DFT results

Within DFT-r2SCAN, ScTa3C4 [Cmmm, orthorhombic] is found to have a net magnetic moment μ of 0.00 μB per atom.